Relaxed structures from a DFT study of Ta(NtBu)(NEt2)3 adsorbed on bare Ti(0001)

They can include metastable forms and reference structures, such as a clean host or a free molecule. Learned potentials proposed many of the starting structures, and made any amorphous part.

A slab (C16H39N4TaTi84, net moment 4.5 μB), relaxed in r2SCAN+rVV10 with the first 42 atoms held:
144
Lattice="13.4159 0 0 -6.7079 11.6185 0 0 0 31" pbc="T T F"
Ti 4.472 0 5
Ti 7.347 0.553 5
Ti 10.222 1.107 5
Ti -0.319 1.66 5
Ti 2.555 2.213 5
Ti 5.43 2.766 5
Ti 8.305 3.32 5
Ti -2.236 3.873 5
Ti 0.639 4.426 5
Ti 3.514 4.979 5
Ti 6.388 5.533 5
Ti 9.263 6.086 5
Ti -1.278 6.639 5
Ti 1.597 7.192 5
Ti 4.472 7.746 5
Ti 7.347 8.299 5
Ti -3.194 8.852 5
Ti -0.319 9.405 5
Ti 2.555 9.959 5
Ti 5.43 10.512 5
Ti -5.111 11.065 5
Ti 8.944 0 7.313
Ti 11.819 0.553 7.313
Ti 1.278 1.107 7.313
Ti 4.152 1.66 7.313
Ti 7.027 2.213 7.313
Ti 9.902 2.766 7.313
Ti -0.639 3.32 7.313
Ti 2.236 3.873 7.313
Ti 5.111 4.426 7.313
Ti 7.986 4.979 7.313
Ti -2.555 5.533 7.313
Ti 0.319 6.086 7.313
Ti 3.194 6.639 7.313
Ti 6.069 7.192 7.313
Ti -4.472 7.746 7.313
Ti -1.597 8.299 7.313
Ti 1.278 8.852 7.313
Ti 4.152 9.405 7.313
Ti 7.027 9.959 7.313
Ti -3.514 10.512 7.313
Ti -0.639 11.065 7.313
Ti 7.388 0.611 9.718
Ti 10.236 1.009 9.73
Ti 2.611 2.246 9.691
Ti 8.27 3.341 9.727
Ti 3.491 5.021 9.729
Ti 6.424 5.555 9.722
Ti 9.216 6.032 9.652
Ti 4.468 7.672 9.733
Ti 7.279 8.351 9.709
Ti 2.423 9.956 9.75
Ti 5.511 10.607 9.738
Ti -2.275 11.604 9.716
Ti -0.373 1.756 9.782
Ti 5.437 2.739 9.754
Ti -2.169 3.876 9.784
Ti 0.67 4.386 9.83
Ti -1.341 6.657 9.805
Ti 1.656 7.239 9.768
Ti -3.075 8.863 9.784
Ti -0.278 9.256 9.849
Ti -5.042 10.98 9.759
Ti 1.295 1.115 11.795
Ti 9.858 2.7 11.823
Ti 8.928 7.729 11.769
Ti 4.162 9.458 11.752
Ti -0.604 11.051 11.798
Ti 4.157 1.614 11.93
Ti 5.118 4.463 11.864
Ti 7.969 4.968 11.95
Ti -2.72 5.585 11.882
Ti 6.096 7.194 11.918
Ti 2.211 11.593 11.938
Ti 11.82 0.643 11.98
Ti 7.023 2.22 11.964
Ti 2.344 3.811 11.96
Ti 0.326 6.159 12
Ti 3.149 6.619 12.032
Ti 7.035 9.975 11.959
Ti -3.436 10.468 12.03
Ti -0.654 3.525 12.221
Ti 1.341 8.741 12.344
Ti -1.536 8.247 12.387
H -2.27 4.096 13.287
H 4.198 7.647 13.679
H 2.125 2.865 13.927
H -3.974 9.361 13.878
N -0.319 4.977 13.961
H -2.243 5.811 13.952
H 2.225 4.678 14.059
C -1.769 4.821 14.121
H -0.113 2.873 14.295
H -2.673 10.599 14.267
N -1.46 8.153 14.447
H 2.484 11.384 14.365
C 1.827 3.757 14.531
H 3.083 6.475 14.492
N 1.601 8.79 14.538
Ta 0.194 7.151 14.627
C 3.7 7.367 14.645
C 0.33 3.838 14.677
C -3.331 9.809 14.669
H 0.11 10.249 14.676
H -3.9 7.125 14.893
H 3.55 9.439 15.007
C 2.921 8.554 15.164
C 1.024 9.988 15.212
H 9.975 4.33 15.335
H 4.522 7.105 15.314
C 1.924 11.215 15.297
C -2.357 4.226 15.396
C -2.5 8.717 15.355
H -4.015 10.28 15.38
H 8.02 0.482 15.476
H 11.284 3.163 15.5
H 2.35 3.634 15.476
H 0.04 3.868 15.729
C -3.471 7.607 15.777
H 2.667 11.147 16.093
H 2.84 5.637 16.224
H 2.774 8.453 16.25
H 0.738 9.716 16.24
H -2.008 4.754 16.285
H -1.44 10.347 16.333
N 0.912 6.403 16.416
H -2.977 6.843 16.379
H -4.29 8.024 16.368
C -1.921 9.407 16.601
H -1.054 6.879 16.917
C 2.134 5.865 17.017
H -1.197 8.794 17.126
H -2.733 9.636 17.296
H 1.411 3.831 17.376
C -0.151 6.5 17.413
H 2.619 6.639 17.632
H -0.433 5.502 17.782
C 1.967 4.619 17.888
H 2.953 4.224 18.137
H 0.538 8.369 18.281
C 0.172 7.394 18.61
H 1.453 4.828 18.826
H 0.941 6.95 19.243
H -0.717 7.548 19.224

A slab (C16H39N4TaTi84, net moment 4.7 μB), relaxed in r2SCAN+rVV10 with the first 42 atoms held:
144
Lattice="13.4159 0 0 -6.7079 11.6185 0 0 0 31" pbc="T T F"
Ti 4.472 0 5
Ti 7.347 0.553 5
Ti 10.222 1.107 5
Ti -0.319 1.66 5
Ti 2.555 2.213 5
Ti 5.43 2.766 5
Ti 8.305 3.32 5
Ti -2.236 3.873 5
Ti 0.639 4.426 5
Ti 3.514 4.979 5
Ti 6.388 5.533 5
Ti 9.263 6.086 5
Ti -1.278 6.639 5
Ti 1.597 7.192 5
Ti 4.472 7.746 5
Ti 7.347 8.299 5
Ti -3.194 8.852 5
Ti -0.319 9.405 5
Ti 2.555 9.959 5
Ti 5.43 10.512 5
Ti -5.111 11.065 5
Ti 8.944 0 7.313
Ti 11.819 0.553 7.313
Ti 1.278 1.107 7.313
Ti 4.152 1.66 7.313
Ti 7.027 2.213 7.313
Ti 9.902 2.766 7.313
Ti -0.639 3.32 7.313
Ti 2.236 3.873 7.313
Ti 5.111 4.426 7.313
Ti 7.986 4.979 7.313
Ti -2.555 5.533 7.313
Ti 0.319 6.086 7.313
Ti 3.194 6.639 7.313
Ti 6.069 7.192 7.313
Ti -4.472 7.746 7.313
Ti -1.597 8.299 7.313
Ti 1.278 8.852 7.313
Ti 4.152 9.405 7.313
Ti 7.027 9.959 7.313
Ti -3.514 10.512 7.313
Ti -0.639 11.065 7.313
Ti -0.313 1.664 9.707
Ti 2.513 2.215 9.741
Ti 5.428 2.795 9.719
Ti 8.287 3.349 9.702
Ti 11.182 3.83 9.724
Ti 3.515 4.961 9.727
Ti -1.26 6.599 9.723
Ti 4.52 7.745 9.687
Ti 7.365 8.274 9.745
Ti -3.238 8.834 9.721
Ti 5.425 10.514 9.742
Ti -5.079 11.111 9.738
Ti 7.339 0.517 9.823
Ti 10.126 1.036 9.837
Ti 0.66 4.494 9.765
Ti 6.383 5.543 9.757
Ti 9.269 6.076 9.766
Ti 1.547 7.277 9.802
Ti -2.156 11.563 9.77
Ti -0.271 9.458 9.897
Ti 2.514 9.937 9.862
Ti 4.143 1.664 11.847
Ti 3.212 6.678 11.836
Ti 11.856 0.601 11.898
Ti 1.245 1.116 11.944
Ti 7.049 2.193 11.887
Ti 9.842 2.808 11.886
Ti -0.622 3.324 11.891
Ti 2.245 3.885 11.932
Ti 5.103 4.435 11.945
Ti -2.544 5.51 11.916
Ti 6.069 7.203 11.945
Ti -1.635 8.268 11.867
Ti 4.136 9.314 11.891
Ti 7.061 9.954 11.888
Ti -3.5 10.498 11.895
Ti 7.96 4.978 11.951
Ti 0.314 6.138 12.011
Ti 8.93 7.726 11.969
Ti -0.642 11.152 12.314
Ti 2.093 11.547 12.339
Ti 1.231 8.892 12.513
H 3.981 11.023 13.121
H 1.49 6.119 13.955
H 8.778 2.317 14.082
H -3.805 11.237 14.104
H -0.33 6.28 14.153
C 3.931 11.412 14.236
H 11.397 0.595 14.269
H 6.056 1.7 14.431
N 9.317 0.293 14.473
H 4.347 1.326 14.485
N 0.907 8.769 14.513
H -1.992 9.41 14.62
H 5.274 9.759 14.563
N -1.068 11.282 14.648
H 11.167 2.599 14.681
C 0.654 6.284 14.664
C 5.316 1.079 14.949
C 9.189 1.708 14.919
Ta 0.911 10.686 14.88
C 4.405 10.215 15.049
H 3.619 9.461 15.116
C -3.544 10.813 15.089
C -2.101 10.346 15.176
H 0.651 5.43 15.344
H -4.207 9.964 15.265
C 0.836 7.596 15.424
C 10.421 2.415 15.462
H 2.98 7.321 15.522
H 8.395 1.721 15.676
H 10.109 3.394 15.832
H -1.295 7.649 15.806
H -3.783 11.594 15.812
H 4.7 10.515 16.054
C 2.149 7.499 16.21
H -1.912 10.105 16.23
H 10.901 1.88 16.283
C 5.276 1.49 16.414
C -0.363 7.677 16.374
H 4.892 2.511 16.479
H 10.009 0.155 16.764
H 2.339 8.425 16.755
H 6.273 1.47 16.852
H 2.11 6.671 16.923
N 1.372 11.046 16.871
H 4.627 0.847 17.012
H -0.346 8.58 16.974
H -0.357 6.823 17.056
H -0.562 10.415 17.361
C 2.582 11.521 17.534
H 8.615 1.937 17.919
C 0.336 10.77 17.871
H 3.04 10.709 18.119
H 6.728 0.085 18.356
C 9.108 1.116 18.445
H 1.125 8.854 18.564
H 10.086 1.472 18.779
C 0.719 9.78 18.97
H 8.524 0.89 19.337
H -0.164 9.533 19.564
H 1.462 10.202 19.648

A slab (C16H39N4TaTi84, net moment 5.2 μB), relaxed in r2SCAN+rVV10 with the first 42 atoms held:
144
Lattice="13.4159 0 0 -6.7079 11.6185 0 0 0 31" pbc="T T F"
Ti 4.472 0 5
Ti 7.347 0.553 5
Ti 10.222 1.107 5
Ti -0.319 1.66 5
Ti 2.555 2.213 5
Ti 5.43 2.766 5
Ti 8.305 3.32 5
Ti -2.236 3.873 5
Ti 0.639 4.426 5
Ti 3.514 4.979 5
Ti 6.388 5.533 5
Ti 9.263 6.086 5
Ti -1.278 6.639 5
Ti 1.597 7.192 5
Ti 4.472 7.746 5
Ti 7.347 8.299 5
Ti -3.194 8.852 5
Ti -0.319 9.405 5
Ti 2.555 9.959 5
Ti 5.43 10.512 5
Ti -5.111 11.065 5
Ti 8.944 0 7.313
Ti 11.819 0.553 7.313
Ti 1.278 1.107 7.313
Ti 4.152 1.66 7.313
Ti 7.027 2.213 7.313
Ti 9.902 2.766 7.313
Ti -0.639 3.32 7.313
Ti 2.236 3.873 7.313
Ti 5.111 4.426 7.313
Ti 7.986 4.979 7.313
Ti -2.555 5.533 7.313
Ti 0.319 6.086 7.313
Ti 3.194 6.639 7.313
Ti 6.069 7.192 7.313
Ti -4.472 7.746 7.313
Ti -1.597 8.299 7.313
Ti 1.278 8.852 7.313
Ti 4.152 9.405 7.313
Ti 7.027 9.959 7.313
Ti -3.514 10.512 7.313
Ti -0.639 11.065 7.313
Ti -1.343 6.611 9.643
Ti 2.593 2.276 9.708
Ti 5.453 2.758 9.725
Ti 8.229 3.331 9.744
Ti -2.201 3.875 9.72
Ti 0.625 4.371 9.715
Ti 6.433 5.599 9.714
Ti 9.295 6.039 9.697
Ti 4.46 7.686 9.726
Ti 7.291 8.317 9.729
Ti 5.528 10.552 9.716
Ti 4.453 0.045 9.842
Ti 7.405 0.602 9.767
Ti 10.218 0.97 9.762
Ti -0.371 1.669 9.757
Ti 3.432 5.051 9.77
Ti 1.624 7.29 9.791
Ti -3.165 8.939 9.763
Ti -0.299 9.342 9.813
Ti 2.43 10.011 9.849
Ti -4.994 11.015 9.788
Ti 1.313 1.108 11.83
Ti 9.929 2.727 11.784
Ti 5.13 4.477 11.827
Ti 0.274 6.083 11.789
Ti 8.919 7.708 11.806
Ti 4.188 9.438 11.781
Ti 11.822 0.506 11.947
Ti 2.189 3.903 11.936
Ti 7.979 5.018 11.909
Ti -2.572 5.509 11.927
Ti -1.58 8.13 11.871
Ti 4.108 1.78 11.97
Ti 6.98 2.166 12.018
Ti -0.642 3.31 11.978
Ti 3.174 6.731 12.041
Ti 6.057 7.219 11.969
Ti 7.126 9.958 11.963
Ti -0.556 11.054 12.007
Ti -3.289 10.469 12.244
Ti 8.818 0.063 12.33
Ti 1.239 8.912 12.383
H -2.974 8.765 13.221
H 8.154 3.073 13.575
H 2.082 6.34 13.94
H -1.284 8.537 13.939
H 5.011 1.486 13.973
N -1.795 10.574 13.967
C -2.187 9.167 14.091
H 3.24 1.806 14.187
H -3.846 11.184 14.205
H 3.432 7.526 14.304
N 1.155 8.998 14.435
H 11.044 0.215 14.507
N 8.938 0.328 14.542
H 6.865 2.161 14.479
C 4.116 1.27 14.601
C 7.848 2.638 14.568
Ta 0.429 10.78 14.646
C 2.581 6.96 14.717
H 3.51 10.289 14.697
C -2.828 11.401 14.655
H 9.906 2.167 14.843
H -0.158 6.68 14.845
C 3.498 11.33 15.023
C 8.929 1.709 15.075
H 7.745 3.512 15.216
H -3.031 7.572 15.197
C -2.924 8.651 15.322
C 1.559 7.905 15.363
H -3.927 9.072 15.414
H 2.977 6.255 15.452
H 4.327 1.711 15.573
C 0.34 7.059 15.745
H -2.933 11.061 15.686
H 8.855 1.667 16.165
H -2.371 8.839 16.241
H 0.649 6.202 16.349
H -0.389 7.629 16.323
H 6.57 1.985 16.439
H 3.231 8.846 16.371
C 3.774 11.424 16.524
N -0.164 11.521 16.489
C 2.249 8.447 16.62
H 10.766 0.814 16.824
H -0.455 9.487 16.849
H 4.607 10.764 16.771
H 1.672 9.234 17.098
H 2.909 11.118 17.115
C 6.379 1.19 17.154
H 2.39 7.642 17.346
C -0.459 10.424 17.418
H 5.333 1.322 17.471
H -2.631 10.701 17.555
H 8.321 1.235 18.137
H 0.349 10.315 18.157
C -1.771 10.516 18.198
C 7.27 1.399 18.378
H 7.16 2.423 18.742
H -1.941 9.575 18.725
H -1.74 11.309 18.946
H 7.009 0.73 19.199

A slab (C16H39N4TaTi84, net moment 4.6 μB), relaxed in r2SCAN+rVV10 with the first 42 atoms held:
144
Lattice="13.4159 0 0 -6.7079 11.6185 0 0 0 31" pbc="T T F"
Ti 4.472 0 5
Ti 7.347 0.553 5
Ti 10.222 1.107 5
Ti -0.319 1.66 5
Ti 2.555 2.213 5
Ti 5.43 2.766 5
Ti 8.305 3.32 5
Ti -2.236 3.873 5
Ti 0.639 4.426 5
Ti 3.514 4.979 5
Ti 6.388 5.533 5
Ti 9.263 6.086 5
Ti -1.278 6.639 5
Ti 1.597 7.192 5
Ti 4.472 7.746 5
Ti 7.347 8.299 5
Ti -3.194 8.852 5
Ti -0.319 9.405 5
Ti 2.555 9.959 5
Ti 5.43 10.512 5
Ti -5.111 11.065 5
Ti 8.944 0 7.313
Ti 11.819 0.553 7.313
Ti 1.278 1.107 7.313
Ti 4.152 1.66 7.313
Ti 7.027 2.213 7.313
Ti 9.902 2.766 7.313
Ti -0.639 3.32 7.313
Ti 2.236 3.873 7.313
Ti 5.111 4.426 7.313
Ti 7.986 4.979 7.313
Ti -2.555 5.533 7.313
Ti 0.319 6.086 7.313
Ti 3.194 6.639 7.313
Ti 6.069 7.192 7.313
Ti -4.472 7.746 7.313
Ti -1.597 8.299 7.313
Ti 1.278 8.852 7.313
Ti 4.152 9.405 7.313
Ti 7.027 9.959 7.313
Ti -3.514 10.512 7.313
Ti -0.639 11.065 7.313
Ti 7.225 0.571 9.738
Ti 10.29 1.136 9.732
Ti -0.337 1.621 9.726
Ti 2.504 2.241 9.691
Ti 8.293 3.233 9.711
Ti 11.143 3.889 9.72
Ti 3.549 4.951 9.718
Ti 9.333 6.067 9.653
Ti -1.277 6.596 9.731
Ti 1.53 7.195 9.717
Ti -0.238 9.465 9.734
Ti 2.632 9.846 9.748
Ti 5.466 2.859 9.762
Ti 0.661 4.445 9.757
Ti 6.327 5.621 9.779
Ti 4.582 7.848 9.846
Ti 7.366 8.234 9.804
Ti -3.223 8.905 9.786
Ti 5.371 10.534 9.763
Ti -5.091 11.107 9.838
Ti -2.289 11.524 9.789
Ti 2.185 11.593 11.75
Ti 4.132 1.665 11.808
Ti 8.007 4.972 11.776
Ti 3.189 6.674 11.797
Ti -1.511 8.295 11.83
Ti 9.885 2.786 11.917
Ti -0.677 3.308 11.861
Ti 2.275 3.896 11.93
Ti -2.536 5.521 11.947
Ti 8.984 7.577 11.881
Ti 1.323 8.844 11.935
Ti 11.862 0.524 12.018
Ti 1.28 1.235 11.963
Ti 7.009 2.207 11.96
Ti 5.113 4.511 12.027
Ti 0.32 6.084 11.97
Ti 6.963 9.918 12.008
Ti -0.715 11.019 11.99
Ti -3.693 10.398 12.233
Ti 4.247 9.514 12.33
Ti 6.091 7.259 12.377
H -3.371 8.716 13.256
H 10.439 0.89 13.621
H 0.539 0.613 13.944
H 6.288 4.545 13.907
H 2.105 1.542 14.033
H 8.577 7.862 13.963
N -5.124 9.939 13.975
C -4.236 8.782 14.116
H 4.587 5.124 14.283
H -3.449 11.23 14.313
N 6.139 7.356 14.43
H 11.991 0.535 14.492
C 1.47 0.777 14.534
H 2.126 8.801 14.48
C 10.904 0.611 14.605
Ta 6.143 9.282 14.645
N 4.04 9.687 14.551
C 5.593 4.922 14.69
H 3.465 7.671 14.674
C -4.5 11.092 14.694
H 8.23 5.701 14.835
H 2.472 11.029 14.935
C 3.085 8.639 15.007
C 3.555 10.963 15.127
H 10.688 1.46 15.258
C 6.175 6.182 15.345
H -2.872 7.624 15.254
H 5.5 4.114 15.419
C -3.375 8.588 15.359
H 1.151 1.229 15.469
H -2.603 9.353 15.452
C 7.623 5.861 15.734
H -4.374 10.833 15.749
H 3.686 10.934 16.213
H 7.66 4.949 16.336
H 4.265 6.415 16.34
H 8.08 6.665 16.313
H -3.972 8.568 16.27
H 12.579 0.609 16.366
C 2.774 8.607 16.503
N 6.448 10.228 16.465
C 5.324 6.408 16.598
H 2.251 7.678 16.736
H 2.126 9.431 16.801
H 7.274 8.357 16.863
H 5.56 7.347 17.087
H 3.683 8.649 17.104
C 6.189 11.512 17.12
H 1.564 0.548 17.319
H 5.489 5.6 17.316
C 7.114 9.308 17.385
H -5.292 9.669 17.632
H 5.339 11.411 17.813
C 0.645 0.505 17.905
H 0.384 1.526 18.19
H 5.329 8.775 18.52
C 6.373 9.034 18.695
H -5.84 11.576 18.821
H 6.846 8.205 19.226
H 6.388 9.902 19.354

A slab (C16H39N4TaTi84, net moment 10.2 μB), relaxed in r2SCAN+rVV10 with the first 42 atoms held:
144
Lattice="13.4159 0 0 -6.7079 11.6185 0 0 0 31" pbc="T T F"
Ti 4.472 0 5
Ti 7.347 0.553 5
Ti 10.222 1.107 5
Ti -0.319 1.66 5
Ti 2.555 2.213 5
Ti 5.43 2.766 5
Ti 8.305 3.32 5
Ti -2.236 3.873 5
Ti 0.639 4.426 5
Ti 3.514 4.979 5
Ti 6.388 5.533 5
Ti 9.263 6.086 5
Ti -1.278 6.639 5
Ti 1.597 7.192 5
Ti 4.472 7.746 5
Ti 7.347 8.299 5
Ti -3.194 8.852 5
Ti -0.319 9.405 5
Ti 2.555 9.959 5
Ti 5.43 10.512 5
Ti -5.111 11.065 5
Ti 8.944 0 7.313
Ti 11.819 0.553 7.313
Ti 1.278 1.107 7.313
Ti 4.152 1.66 7.313
Ti 7.027 2.213 7.313
Ti 9.902 2.766 7.313
Ti -0.639 3.32 7.313
Ti 2.236 3.873 7.313
Ti 5.111 4.426 7.313
Ti 7.986 4.979 7.313
Ti -2.555 5.533 7.313
Ti 0.319 6.086 7.313
Ti 3.194 6.639 7.313
Ti 6.069 7.192 7.313
Ti -4.472 7.746 7.313
Ti -1.597 8.299 7.313
Ti 1.278 8.852 7.313
Ti 4.152 9.405 7.313
Ti 7.027 9.959 7.313
Ti -3.514 10.512 7.313
Ti -0.639 11.065 7.313
Ti 2.621 2.184 9.726
Ti 5.407 2.747 9.702
Ti 8.269 3.379 9.707
Ti -2.176 3.922 9.671
Ti 6.348 5.53 9.707
Ti 9.195 6.081 9.69
Ti -1.269 6.715 9.654
Ti 4.484 7.632 9.669
Ti -3.192 8.806 9.697
Ti -5.095 11.008 9.685
Ti 4.556 0.032 9.79
Ti -0.436 1.675 9.762
Ti 0.57 4.265 9.816
Ti 3.378 4.964 9.755
Ti 1.612 7.292 9.786
Ti 7.274 8.273 9.759
Ti 2.517 9.975 9.774
Ti 5.481 10.594 9.757
Ti 7.42 0.563 9.922
Ti 10.227 1.061 9.869
Ti -0.322 9.454 9.88
Ti 1.239 1.08 11.818
Ti -2.561 5.625 11.769
Ti 0.296 6.008 11.799
Ti 4.21 9.284 11.771
Ti -3.453 10.495 11.846
Ti 6.995 2.344 11.923
Ti 9.885 2.956 11.904
Ti 5.064 4.426 11.863
Ti 7.917 5.101 11.925
Ti 3.185 6.622 11.921
Ti -4.448 7.777 11.904
Ti -1.637 8.319 11.948
Ti 7.089 9.941 11.937
Ti 4.187 1.701 12.016
Ti 2.174 3.784 11.976
Ti 6.055 7.157 11.954
Ti -0.869 3.156 12.225
Ti 1.331 8.967 12.24
Ti 11.752 0.49 12.255
Ti -0.618 11.149 12.314
Ti 2.404 11.452 12.265
H 10.921 4.227 12.903
H 4.058 10.643 12.939
H -0.137 1.483 12.993
H 8.432 2.804 13.429
C 11.054 2.134 13.501
H -0.708 7.263 13.557
H 3.52 0.748 13.934
C 10.392 0.927 13.95
N 8.956 0.787 14.149
H 3.545 7.759 14.107
H -1.211 8.924 14.129
H 7.169 1.841 14.264
H 4.765 2.044 14.284
C 8.249 2.047 14.298
H 11.689 2.639 14.265
C -0.58 8.058 14.381
N 0.825 8.5 14.425
N -0.598 11.29 14.391
H 1.378 6.473 14.518
H 10.944 0.316 14.678
C 4.171 1.214 14.705
Ta 1.18 10.599 14.707
H -2.961 10.101 14.928
C 1.61 7.409 15.059
C 3.109 7.58 15.106
C 5.075 0.155 15.339
H 3.489 1.648 15.44
C 8.586 2.86 15.535
H 9.631 3.171 15.516
H 3.564 6.674 15.511
H -2.253 7.303 15.468
H 7.96 3.755 15.563
C -1.171 7.366 15.606
H -0.792 6.351 15.726
H 3.408 8.427 15.719
C -2.516 10.608 15.791
H 4.159 10.454 15.939
H 1.253 7.263 16.085
H 6.229 1.731 16.301
H 8.408 2.268 16.435
H -1.934 9.878 16.357
H -3.326 10.967 16.43
H -0.969 7.924 16.523
N 2.137 10.476 16.491
C 5.717 0.807 16.571
H 10.447 1.158 16.687
C 3.55 10.629 16.834
H 6.441 0.139 17.036
H 0.336 9.672 17.16
H 4.954 1.052 17.314
C 10.637 0.369 17.414
C 1.363 9.809 17.532
H 3.834 9.835 17.541
H 11.702 0.385 17.659
H 1.758 8.792 17.693
H 10.073 0.6 18.317
H 0.967 11.549 18.782
C 1.306 10.517 18.883
H 2.287 10.528 19.359
H 0.62 9.99 19.551

A slab (C16H39N4TaTi84, net moment 9.7 μB), relaxed in r2SCAN+rVV10 with the first 42 atoms held:
144
Lattice="13.4159 0 0 -6.7079 11.6185 0 0 0 31" pbc="T T F"
Ti 4.472 0 5
Ti 7.347 0.553 5
Ti 10.222 1.107 5
Ti -0.319 1.66 5
Ti 2.555 2.213 5
Ti 5.43 2.766 5
Ti 8.305 3.32 5
Ti -2.236 3.873 5
Ti 0.639 4.426 5
Ti 3.514 4.979 5
Ti 6.388 5.533 5
Ti 9.263 6.086 5
Ti -1.278 6.639 5
Ti 1.597 7.192 5
Ti 4.472 7.746 5
Ti 7.347 8.299 5
Ti -3.194 8.852 5
Ti -0.319 9.405 5
Ti 2.555 9.959 5
Ti 5.43 10.512 5
Ti -5.111 11.065 5
Ti 8.944 0 7.313
Ti 11.819 0.553 7.313
Ti 1.278 1.107 7.313
Ti 4.152 1.66 7.313
Ti 7.027 2.213 7.313
Ti 9.902 2.766 7.313
Ti -0.639 3.32 7.313
Ti 2.236 3.873 7.313
Ti 5.111 4.426 7.313
Ti 7.986 4.979 7.313
Ti -2.555 5.533 7.313
Ti 0.319 6.086 7.313
Ti 3.194 6.639 7.313
Ti 6.069 7.192 7.313
Ti -4.472 7.746 7.313
Ti -1.597 8.299 7.313
Ti 1.278 8.852 7.313
Ti 4.152 9.405 7.313
Ti 7.027 9.959 7.313
Ti -3.514 10.512 7.313
Ti -0.639 11.065 7.313
Ti 4.445 0.015 9.735
Ti 2.645 2.272 9.691
Ti 5.492 2.795 9.736
Ti 0.623 4.308 9.743
Ti 3.483 5.033 9.737
Ti 6.348 5.553 9.695
Ti 9.238 6.078 9.722
Ti -1.354 6.603 9.706
Ti 1.682 7.232 9.665
Ti 4.481 7.796 9.728
Ti 7.326 8.338 9.725
Ti 2.511 10.011 9.716
Ti -5.055 11.034 9.744
Ti 7.314 0.51 9.756
Ti 10.252 1.108 9.765
Ti 8.394 3.219 9.818
Ti 11.173 3.831 9.835
Ti -3.12 8.854 9.785
Ti -0.37 9.263 9.785
Ti 5.444 10.628 9.787
Ti -0.373 1.714 9.877
Ti 1.377 1.184 11.83
Ti 0.455 6.128 11.759
Ti 4.189 1.646 11.922
Ti 2.258 3.913 11.914
Ti 5.1 4.399 11.923
Ti 7.874 4.942 11.877
Ti 6.067 7.196 11.886
Ti 8.924 7.762 11.867
Ti 1.317 8.862 11.887
Ti 4.151 9.479 11.873
Ti 7.044 10.006 11.915
Ti -0.695 10.949 11.884
Ti 8.933 0.096 11.99
Ti 6.992 2.189 11.991
Ti 3.231 6.661 11.952
Ti -3.447 10.458 11.97
Ti -2.634 5.477 12.053
Ti -1.579 8.052 12.12
Ti 9.904 2.76 12.346
Ti -0.664 3.556 12.361
Ti 12.034 0.607 12.468
H 10.324 1.041 12.75
H 1.919 5.588 12.916
H 6.659 3.854 12.967
H 11.133 3.8 13.232
C -0.954 5.779 13.308
H -0.31 6.779 13.38
C 9.111 4.939 13.716
H 8.223 5.628 13.808
H 1.804 10.92 13.784
C 8.46 1.59 13.867
H 9.943 5.606 14.032
H 7.451 1.983 14.121
H 5.456 9.494 14.136
H -5.731 10.804 14.258
N 9.441 2.529 14.431
H 1.421 2.655 14.398
C 8.596 0.196 14.473
N 12.11 0.592 14.635
N -0.381 3.72 14.583
C -0.77 5.165 14.698
Ta 11.473 2.366 14.846
C 8.913 3.863 14.801
H 2.133 5.037 14.939
H 9.563 0.085 14.965
H 7.844 3.764 15.01
C 0.91 3.25 15.171
C 5.226 9.804 15.17
H 1.083 11.612 15.183
H -1.695 5.23 15.294
H -0.004 5.701 15.266
H 4.141 9.888 15.265
C -5.986 10.98 15.314
C 5.92 11.125 15.504
H 1.243 0.274 15.613
H 9.405 4.156 15.735
C 1.877 4.296 15.698
H 5.572 9.003 15.829
H -5.597 10.143 15.898
H 0.693 2.547 15.988
H 2.799 3.784 15.983
H 1.5 4.816 16.581
H 8.514 2.186 16.745
N 11.341 2.86 16.848
H -0.552 4.302 16.831
H 9.421 0.682 16.898
C 5.663 11.409 16.987
H 4.593 11.454 17.195
H 12.817 0.736 17.29
C 9.159 1.608 17.404
C -1.199 3.816 17.548
H 6.092 10.607 17.593
C 10.382 2.379 17.858
H -1.827 4.609 17.985
H 8.58 1.34 18.291
H 0.348 2.462 18.269
H 10.036 3.254 18.431
H 10.917 1.748 18.58
C -0.317 3.238 18.654
H 0.307 4.036 19.064
H -0.89 2.816 19.48

The free adsorbate (C16H39N4Ta), relaxed in r2SCAN+rVV10:
60
C16H39N4Ta
Ta 0.21 -0.201 -0.151
C -3.771 0.754 -0.236
C -2.463 1.555 -0.214
C -2.357 2.394 -1.494
C -2.448 2.476 1.013
N -1.358 0.645 -0.136
H -3.797 0.095 -1.105
H -4.636 1.421 -0.28
H -3.851 0.139 0.662
H -3.194 3.092 -1.577
H -2.36 1.743 -2.37
H -1.426 2.963 -1.497
H -1.516 3.042 1.049
H -2.524 1.884 1.927
H -3.284 3.18 0.984
C -2.396 -2.667 -1.569
C -1.331 -1.812 -2.246
N -0.108 -1.683 -1.451
C 0.77 -2.829 -1.647
C 1.954 -2.843 -0.7
H -2.688 -2.206 -0.624
H -2.032 -3.675 -1.361
H -3.283 -2.755 -2.201
H -1.735 -0.816 -2.431
H -1.072 -2.242 -3.225
H 1.131 -2.824 -2.687
H 0.208 -3.765 -1.524
H 2.615 -3.681 -0.924
H 1.619 -2.942 0.333
H 2.545 -1.926 -0.786
C 2.135 0.16 -3.093
C 2.307 1.269 -2.073
N 1.719 0.977 -0.777
C 2.067 1.985 0.228
C 1.601 3.404 -0.083
H 2.598 0.451 -4.037
H 1.079 -0.048 -3.277
H 2.603 -0.766 -2.756
H 1.883 2.194 -2.491
H 3.382 1.467 -1.931
H 1.631 1.68 1.189
H 3.158 1.982 0.377
H 2.109 3.82 -0.954
H 0.527 3.415 -0.275
H 1.805 4.062 0.764
C -0.307 0.47 3.813
C -0.499 -0.667 2.816
N 0.515 -0.709 1.765
C 1.876 -0.933 2.247
C 2.064 -2.206 3.067
H -1.135 0.495 4.524
H -0.274 1.429 3.291
H 0.615 0.363 4.389
H -1.466 -0.558 2.326
H -0.527 -1.624 3.355
H 2.546 -0.959 1.381
H 2.214 -0.077 2.85
H 3.123 -2.365 3.276
H 1.544 -2.147 4.024
H 1.683 -3.08 2.534
